Computed values

## clean (110) surface of molybdenum, surface Mo atom (bonded to H and 10 Mo, and to Si of the adsorbate; level with the adsorbate-free surface's top heavy atom; one of 3 alike) beside reacted SiH3(NMe2) (split into C2H6NSi (on Mo) and 3 × H (on Mo)), coverage 0.89 per nm²
RPBE ΔSCF on r2SCAN+rVV10 geometries results
remark: its lab check passed, but had no case like this; other products may be lower
Mo 3d5/2 binding energy (referenced to the Fermi level, calibrated to one measured line): 227.65 eV
Mo 3d5/2 CLS relative to the substrate component: -0.25 eV